Computed values

## C$_{12}$H$_{10}$Cd$_2$N$_{16}$ (space group #2)
r2SCAN+rVV10 results
layer exfoliation energy: 19.3 meV/Å^2
exfoliation energy: 23 meV per atom
exfoliation energy without layer relaxation: 23.6 meV/Å^2
single-layer ionisation potential: 4.75 eV